First-principles data

Calculations on R-3m MoB2(10-14) on Fm-3m TaC(100) with r²SCAN+rVV10 yield a work of separation per unit area of 2.64 J/m2, a shortest interatomic distance across the interface of 2.22 Å and a contact potential difference Φ(film) − Φ(substrate) of 1.08 eV. With HSE06 + SOC, we obtain for the ZnSeTe (Te fraction 0.1875)/ZnMgSe (Zn fraction 0.5625) heterojunction on a (110) GaAs substrate a barrier height for electrons going from the first layer to the second layer of 0.099 eV, a barrier height for holes going from the first layer to the second layer of 0.652 eV, a calculated energy gap of the first layer of 2.020 eV and a calculated energy gap of the second layer of 2.771 eV. Calculations on WSi₂ (101) [I4/mmm] on a SrZn₂As₂ (101̄1) [P3̄m1] substrate with r²SCAN+rVV10 (remark: this method failed a lab check: work of separation) yield a work of separation per unit area of 1.23 J/m2. With DFT-r2SCAN, we obtain for crystalline Zr₃NbC₄ on top of a-Al₂O₃, interfacial oxygen 2 nm⁻² (remark: a learned potential made the glass; this method failed its lab check) a WF_eff of 3.607 eV. With r²SCAN+rVV10 with HSE06 band edges, we obtain for the BaO-ended cubic perovskite-structured BaZrO₃ (001)/Ru (0001) interface an n-type Schottky barrier height of 2.50 eV. Calculations on NiAl (110) [Pm3̄m] on a TiAlN₂ (110) [P4/mmm] [rock salt (100)] substrate with r²SCAN+rVV10 yield a work of separation per unit area of 1.73 J/m2, a shortest interatomic distance across the interface of 2.03 Å and a contact potential difference Φ(film) − Φ(substrate) of 2.43 eV. Calculations on Ni(111) on Ti-ended CaTiO3(010) (orthorhombic perovskite structure) with r²SCAN+rVV10 yield an interface distance d_int of 1.61 Å. With DFT-r2SCAN, we obtain for the Au₅Sn–AlN (101̄0) interface a specific interface energy γi of 1.58 J/m2. With r²SCAN+rVV10, we obtain for Cu₃Al (100) [Pmmn] on a ZrS₃ (001) [P2₁/m] substrate (remark: this method failed a lab check: work of separation) a work of separation per unit area of 0.79 J/m2. Calculations on Ru (101̄0) [P6₃/mmc] on a Ti (101̄1) [P6₃/mmc] substrate with r²SCAN+rVV10 yield a work of separation per unit area of 6.04 J/m2, a shortest interatomic distance across the interface of 2.41 Å and a contact potential difference Φ(film) − Φ(substrate) of 0.88 eV. Calculations on Cr₂AlC (0001) [P6₃/mmc] on a CuBSe₂ (110) [I4̄2d] substrate with r²SCAN+rVV10 (remark: this method failed a lab check: work of separation) yield a work of separation per unit area of 2.79 J/m2. Calculations on the CdGeAs₂ (100) [I4̄2d]/AlAs (100) [F4̄3m] heterointerface, lattice match 2 with r²SCAN+rVV10 with HSE06 band edges (remark: not checked against measurements) yield a barrier height for holes going from the film to the substrate of 0.64 eV and a barrier height for electrons going from the substrate to the film of -0.89 eV. Calculations on the K₂MgH₄ (001) [I4/mmm]/WSe₂ (0001) [P6₃/mmc] heterointerface with r²SCAN+rVV10 with HSE06 band edges yield a barrier height for holes going from the film to the substrate of 0.40 eV and a barrier height for electrons going from the substrate to the film of 3.59 eV. Calculations on Ti₂AlC (0001) [P6₃/mmc] on a SrAl₄O₇ (100) [C2/c] substrate with r²SCAN+rVV10 (remark: this method failed a lab check: work of separation) yield a work of separation per unit area of 2.02 J/m2. With DFT-r2SCAN, we obtain for La in place of Si at the interface of SiO2 on Si(001), graded model (0.42×10¹⁴ per cm²) (remark: a nearly equal site gives another shift; an idealized interface; this method failed its lab check) an energy of segregation from the silicon interior to the interface of -2.55 eV. Calculations on Pbam Ru5Si3(110) on P63/m Si3N4(10-10) with r²SCAN+rVV10 (remark: this method failed a lab check: work of separation) yield a work of separation per unit area of 2.73 J/m2. Calculations on Pm-3m NiAl(110) on P21/m TiS3(001) with r²SCAN+rVV10 (remark: this method failed a lab check: work of separation) yield a work of separation per unit area of 1.07 J/m2. With r²SCAN+rVV10, we obtain for V₂AlC (0001) [P6₃/mmc] on a B₁₃C₂ (0001) [R3̄m] substrate a work of separation per unit area of 5.80 J/m2, a shortest interatomic distance across the interface of 2.15 Å and a contact potential difference Φ(film) − Φ(substrate) of 0.01 eV. With a dielectric-dependent hybrid + SOC, we obtain for β-Al1.5In0.25Ga0.25O3/β-Al0.75Ga1.25O3 on β-Al0.75Ga1.25O3(−201) (remark: this method failed a lab check: barrier for holes) a barrier height for holes going from the first layer to the second layer of -0.009 eV. Calculations on Fm-3m Rh(111) on R-3m KYS2(0001) with r²SCAN+rVV10 yield a shortest interatomic distance across the interface of 3.28 Å and an interface dipole of 3.08 eV. With r²SCAN+rVV10 with HSE06 band edges, we obtain for Cmce BaB2Se6(001) on R-3m KErS2(10-14) (remark: 4f levels left out) a barrier height for holes going from the film to the substrate of -0.31 eV and a barrier height for electrons going from the substrate to the film of -0.92 eV. With HSE06 + SOC, we obtain for the InAlP (In fraction 0.3125)/Zn₀.₂₅Mg₀.₇₅S₀.₈₇₅Te₀.₁₂₅ heterojunction on a (110) Ge substrate a barrier height for holes going from the first layer to the second layer of 0.790 eV, a calculated energy gap of the first layer of 2.173 eV and a calculated energy gap of the second layer of 3.186 eV. With r²SCAN+rVV10, we obtain for P4/nmm Ta2Se(001) on Fm-3m HoN(100) a shortest interatomic distance across the interface of 3.40 Å and an interface dipole of 0.31 eV. With r²SCAN+rVV10, we obtain for the olivine-structured Mg₂SiO₄ (100)/Ga (010) interface an interface distance d_int of 1.87 Å.